| Formula | Symmetry | System | Functional | Remark | Result |
|---|---|---|---|---|---|
| extra Ni atom in porous organosilicate glass (SiCOH) with two methyl groups to three Si | - | net charge 0, mean of the cells | r²SCAN | the glass is a bond-switching model | Bader charge of Ni in the initial-state minimum before the hop 0.09 e; total magnetic moment in the initial state of migration 0.0 μ_B; minimum Ni–neighbour separation at the beginning of the migration path 1.70 Å; E_strain of the glass (initial state of migration) 3.95 eV |
| interstitial Ni in H-free amorphous SiOC at 9% C | - | defect charge +2, energetically preferred site of each cell, arithmetic mean over cells | r²SCAN | the glass is a bond-switching model | q_Bader(Ni) 1.37 e; net magnetic moment (spin) 2 μ_B |
| W2N | I41/amd | Ni migration by the interstitial mechanism | r²SCAN | - | q_Bader(Ni) at the transition state -0.17 e; local magnetic moment on Ni in the transition state 0 μ_B; transition-state relaxation volume 17.8 Å³; minimum Ni-N distance at the transition state 2.03 Å; minimum Ni-W distance at the transition state 2.16 Å |
| Ni interstitial in a-GeSe | - | net charge +1, mean of the cells | r²SCAN | a learned potential made the glass; charge or spin leaves the guest in some cells | Bader charge of Ni in the initial-state minimum before the hop 0.10 e; total magnetic moment in the initial state of migration 1 μ_B; minimum Ni–neighbour separation at the beginning of the migration path 2.30 Å; E_strain of the glass (initial state of migration) 1.32 eV |
| Pt (platinum) | #225 | Ni substituting for Pt at the unstable stacking fault for 1/6[11-2] slip on (111) | r²SCAN | this method probably overstates the magnetism | Bader charge of Ni at the site nearest the fault plane 0.64 e; nearest-neighbor distance of Ni on the site nearest the fault plane 2.697 Å; Bader charge of Ni far from the fault 0.64 e; nearest-neighbor distance of Ni far from the fault 2.723 Å; defect relaxation volume away from the fault, in the bulk-like region -3.1 Å³ |
| added nickel atom in sp²-hybridized amorphous BN | - | defect charge 0, energetically preferred site of each cell, arithmetic mean over cells | r²SCAN | the glass is a bond-switching model | q_Bader(Ni) 0.39 e; net magnetic moment (spin) 0.0 μ_B |